Computed values

Q: What does DFT (r2SCAN) give for Ga2PAs in Cm?
A: The E_f is -0.48 eV/atom.

Q: What does mBEEF give for VCa2AsO7 in Cm (under uniaxial strain of +0.5% in the [100] direction)?
A: The calculated Eg is 3.92 eV.

Task: estimate the DFT (r2SCAN) result for VZr2HfN4 in I4/mmm (remark: not the ground state).
Answer: atomic volume 11.4 A^3/atom

Task: estimate the DFT (LDA) result for BeHg5Se4Te2 in P3m1.
Answer: calculated Eg 0.00 eV

Q: What does rVV10 give for Sc2SeTe2 in R-3m (+1.5% shear, axes [1-100] and [11-20])?
A: The strain energy is 0.589 meV/atom and the τ_shear is 0.443 GPa.

Q: What does hybrid DFT (HSE06) give for Al7Hf in Fm-3m?
A: The atomic volume is 16.9 A^3/atom.

Q: What does PET-MAD-S 1.6 (machine-learned potential) give for ZnO2 in Pa-3 (remark: without LO-TO splitting)?
A: The highest Γ-point phonon frequency is 880 cm-1.

Q: What does DFT (LDA) give for ScTiB4 in P6/mmm (1 + 1 superlattice)?
A: The DOS within ~0.4 eV of EF is 0.255 states/eV per atom.

Q: What does hybrid DFT (HSE06) give for Pt5W in P4/mmm?
A: The DOS within ~0.4 eV of EF is 0.851 states/eV per atom.

Task: estimate the LC-ωPBE result for BaMg3O4 in Pm-3m.
Answer: calculated Eg 6.87 eV

Q: What does r2SCAN+D4 give for rhombohedral InSe?
A: The calculated minimum direct band gap is 0.835 eV.
In experiments on it, the smallest direct gap is 1.35 eV (rhombohedral).

Q: What does MS0 give for Cu2Pt3 in P-3m1?
A: The E_f is -0.14 eV/atom.

Task: estimate the WC result for ScTi2InC in P4/mmm.
Answer: DOS within ~0.2 eV of EF 0.660 states/eV per atom

Task: estimate the hybrid DFT (HSE06) result for ScY4 in I4/m (same cell size and shape as La4Sc).
Answer: calculated Eg 0.00 eV

Task: estimate the DFT (r2SCAN) result for Na2In4I3Cl3 in C2.
Answer: ⟨ε∞⟩ 5.481 and static refractive index n(0) averaged over directions 2.341

Q: What does DFT (PBEsol) give for HfInNaF6 in P312?
A: The bulk elastic modulus is 22 GPa.